{"compound": "Ta2WGe3Si3", "space_group": "C2, No. 5", "method": "PBEsol", "average DOS within approximately ±0.2 eV of the Fermi level [states/eV per atom]": 0.281, "VRH shear modulus G [GPa]": 137.2, "VRH Young's modulus [GPa]": 331.7, "Poisson's ratio (Hill)": 0.209, "longitudinal sound speed in the polycrystalline material [km s⁻¹]": 5.925, "transverse elastic wave velocity in the polycrystal [km s⁻¹]": 3.594}
{"compound": "Sr2Pd2Zn3", "space_group": "C2/m, No. 12", "system": "(010) slab, 10.3 Å film", "method": "HSEsol", "average DOS within approximately ±0.2 eV of the Fermi level [states/eV per atom]": 0.374}
{"compound": "Mg3MoN3", "space_group": "Cmcm, No. 63", "system": "(001) slab, 11.1 Å film", "method": "v2-sregTM", "average DOS within approximately ±0.2 eV of the Fermi level [states/eV per atom]": 0.209}
{"compound": "CaNi2Cu4", "space_group": "I4/mmm, No. 139", "system": "(101) slab, 11.3 Å film", "method": "LDA", "average DOS within approximately ±0.2 eV of the Fermi level [states/eV per atom]": 0.537}